Calculations on the reaction Ru(CH3)Cp(CO)2* + H* → Ru(CH3)(CO)2* + CpH* on Ru(0001) with harmonic transition-state theory on r2SCAN+rVV10//rev-vdW-DF2 (remark: the same calculation in rev-vdW-DF2 missed its lab check on barriers; a ligand is bound by another atom than usual; only an estimate, as no saddle converged) yield a log10 of the reverse rate coefficient in s⁻¹ per surface site at 300 °C, for unit coverages of the reacting species of 1.4.
With harmonic transition-state theory on optB88-vdW//rev-vdW-DF2, we obtain for the elementary step SiHCl3* → SiHCl2* + Cl* on the Si termination of CoSi2(111) at 5.4 nm⁻² Co precoverage (surface cell area 1.12 nm²) (remark: the same calculation in rev-vdW-DF2 missed its lab check on clean surfaces' barriers; the program warned about an electronic state; DFT didn't follow the whole path) a log10 of the reverse rate coefficient in s⁻¹ per surface site at 300 °C, for unit coverages of the reacting species of -2.2 and a common logarithm of the reaction probability per molecule striking the surface from the gas at 300 °C of 0.0.